DFT results

Calculations on MgAg2SiO4 (space group I-4, tetragonal) (at 6 GPa) with DD-RSH-CAM yield a calculated VBM–CBM gap of 3.80 eV.
With hybrid DFT (HSE06), we obtain for Co2Ti5 (space group C2/c, monoclinic) (+2% uniaxial strain along [010]) a calculated VBM–CBM gap of 0.00 eV.
Calculations on CuAg2FrTe2 (space group C2/m, monoclinic) with hybrid DFT (HSE06) yield a calculated VBM–CBM gap of 2.86 eV.
Calculations on Ca2Sr2Sb2Te (space group I4/mmm, tetragonal) with PBEsol0 yield a calculated VBM–CBM gap of 1.52 eV.